Simulation summary

Compound & Symmetry & System & Theory & Remark & Result \\
\hline
Hg2Mg2Zn2SSe5 & Cm, no. 8 & - & r2SCAN & - & hole effective mass m_h* harmonically averaged over directions 0.350 m_e; mixing energy relative to Hg2Zn4SSe5 and Hg2Mg4SSe5 in the Cm structure 6.286 meV atom⁻¹ \\
Au2BrI & P42cm & sheet, 2 layers & r2SCAN & - & hole effective mass m_h* harmonically averaged over directions 0.421 m_e \\
ScSeCl & Pmmn, no. 59 & nanosheet, 2L & LDA & - & hole effective mass m_h* harmonically averaged over directions 0.326 m_e \\
Rb2MgZn2Se4 & C2/m & - & r²SCAN+rVV10 & doubtful & hole effective mass m_h* harmonically averaged over directions 0.664 m_e \\
ordered Bi2Te0.5Se2.5 & Cm, no. 8 & - & r²SCAN+rVV10 & - & hole effective mass m_h* harmonically averaged over directions 0.336 m_e \\
CdZn2SSe2 & I-4m2, no. 119 & - & LDA & - & hole effective mass m_h* harmonically averaged over directions 0.222 m_e \\
NbV3O10 & P1 & - & LAK & - & hole effective mass m_h* harmonically averaged over directions 2.872 m_e \\
AgHg2AlS4 & Ama2 & - & PBEsol & doubtful: the gap is so narrow that the bands may be inverted & hole effective mass m_h* harmonically averaged over directions 0.184 m_e \\
CuHg2BS4 & I-4, no. 82 & - & r2SCAN & - & hole effective mass m_h* harmonically averaged over directions 0.249 m_e \\
Al2CS & I-42d & - & PBEsol & doubtful & hole effective mass m_h* harmonically averaged over directions 0.488 m_e \\
Cs2PoCl2Br4 & I4/mmm & - & r2SCAN & - & hole effective mass m_h* harmonically averaged over directions 1.631 m_e \\
K2ThAu2Te4 & C2/m & - & PBEsol & - & hole effective mass m_h* harmonically averaged over directions 0.403 m_e; arithmetic mean of the Voigt and Reuss shear moduli 10.20 GPa; Hill-averaged Young's modulus 26.05 GPa; ν_H 0.277; polycrystalline P-wave velocity 2.187 km/s \\
AgLiCdSiSe3S & P1, no. 1 & - & PBEsol & doubtful & hole effective mass m_h* harmonically averaged over directions 0.800 m_e \\
BiYO3 & Pna21, no. 33 & - & PBEsol & - & hole effective mass m_h* harmonically averaged over directions 2.189 m_e; median photon energy of the optical transitions 6.220 eV \\
LaLuO3 & P63/mmc, no. 194 & - & WC & doubtful & hole effective mass m_h* harmonically averaged over directions 2.628 m_e \\
MgCd3SeTe3 & Pm & - & r2SCAN & - & hole effective mass m_h* harmonically averaged over directions 0.273 m_e; arithmetic mean of the Voigt and Reuss shear moduli 14.33 GPa; Hill-averaged Young's modulus 38.60 GPa; mixing energy relative to Cd4SeTe3 and Mg4SeTe3 in the Amm2 structure 0.938 meV atom⁻¹; ν_H 0.347; polycrystalline P-wave velocity 3.445 km/s \\
Ga2AlP2Sb & Imm2, no. 44 & - & MVS & doubtful & hole effective mass m_h* harmonically averaged over directions 0.271 m_e \\
GaAl2As2Sb & Imm2, no. 44 & - & EV93 & doubtful & hole effective mass m_h* harmonically averaged over directions 0.216 m_e \\
Mg6SSe5 & P31m, no. 157 & - & PBEsol & - & hole effective mass m_h* harmonically averaged over directions 0.571 m_e; arithmetic mean of the Voigt and Reuss shear moduli 15.00 GPa; Hill-averaged Young's modulus 40.89 GPa; elastic constant C11 71.69 GPa; elastic constant C12 42.60 GPa; elastic constant C13 37.07 GPa \\
Ge2TiSiO8 & Pmmm, no. 47 & - & SCAN+rVV10 & - & hole effective mass m_h* harmonically averaged over directions 1.521 m_e \\
SrAu2SnS4 & I222 & - & vdW-DF2 & - & hole effective mass m_h* harmonically averaged over directions 0.714 m_e \\
Ba3SrMg2Si4O14 & Cm, no. 8 & - & PBEsol & doubtful & hole effective mass m_h* harmonically averaged over directions 3.555 m_e \\
Hf2Pt2GaBi & I-42d, no. 122 & - & HSE06 & - & hole effective mass m_h* harmonically averaged over directions 0.376 m_e \\
Ca2ZnO3 & Immm & - & r²SCAN+D3(BJ)-ATM & doubtful & hole effective mass m_h* harmonically averaged over directions 1.385 m_e \\
BaPbF6 & R-3 & - & mBEEF & doubtful & hole effective mass m_h* harmonically averaged over directions 3.954 m_e \\
InAl4P4As & R3m & - & HLE16 & - & hole effective mass m_h* harmonically averaged over directions 0.428 m_e \\
Cs3RbAu2P2 & Pm, no. 6 & - & HSE06 & - & hole effective mass m_h* harmonically averaged over directions 0.987 m_e \\
SnPb2O4 & P1, no. 1 & - & mBJ & - & hole effective mass m_h* harmonically averaged over directions 1.490 m_e \\
Ti4Rh4AsP3 & P-43m, no. 215 & - & vdW-DF3-opt2 & - & hole effective mass m_h* harmonically averaged over directions 0.601 m_e; mixing energy relative to TiRhAs and TiRhP in the F-43m structure 3.975 meV atom⁻¹ \\
InGa2P2Sb & Cm, no. 8 & - & r2SCAN & - & hole effective mass m_h* harmonically averaged over directions 0.145 m_e; mixing energy relative to Ga3P2Sb and In3P2Sb in the Cm structure 20.08 meV atom⁻¹ \\
AcFBrI & R3m, no. 160 & nanosheet, 3L & rVV10 & - & hole effective mass m_h* harmonically averaged over directions 0.716 m_e \\
ordered GeS0.5Se0.5 & P21/c, no. 14 & - & r²SCAN+rVV10 & - & hole effective mass m_h* harmonically averaged over directions 1.083 m_e \\